Simulation summary

[BEEF-vdW] cubic antiperovskite Ca3GeO [Pm-3m, #221], As_O defect, site fraction 1/7: substitution energy = 6.56 eV
[r²SCAN] LaSc5Al4 [P4/mmm], Ba substituting for La, 1 in 4: substitution energy = 1.04 eV
[HSE] tetragonal Ta-Ir-Ni-Zn compound TaIrNiZn [I-4m2, #119], Pt_Ir defect, site fraction 1/8: substitution energy = 0.40 eV
[rVV10] monoclinic SnGeS2Se2 [P21/m, #11], In_Sn defect, site fraction 1/4: substitution energy = 0.26 eV
[MACE-MPA-0 (machine-learned potential)] alpha-AlTi3C2, Au_Al defect, site fraction 1/8: substitution energy = 0.13 eV
[r²SCAN+rVV10] tetragonal Fe-Ga compound FeGa3 [P42/mnm, #136], Bi_Fe defect, site fraction 1/8: substitution energy = 4.63 eV
[r²SCAN] cubic Ag3PSe4 [P-43n, #218], Si_P defect, site fraction 1/4: substitution energy = -1.17 eV
[r²SCAN] rhombohedral Y2ScAlO6 (yttrium scandium aluminum oxide) [R-3, #148], Pb_Sc defect, site fraction 1/4: substitution energy = 9.06 eV
[MS1] orthorhombic YMnGe (yttrium manganese germanide) [Pnma, #62], Mo_Mn defect, site fraction 1/8 (remark: doubtful: it includes the strain energy of another functional's geometry): substitution energy = 0.81 eV
[LDA] FeSi-type RuSi [P213, #198], Re_Ru defect, site fraction 1/16 (remark: doubtful: it includes the strain energy of another functional's geometry): substitution energy = 0.87 eV
[PET-OMat-S (machine-learned potential)] GaN (gallium nitride), Mo_Ga defect, site fraction 1/18: substitution energy = 2.87 eV
[HSE] Sr3V2O8 [R-3m], Bi substituting for V, 1 in 4: substitution energy = 8.63 eV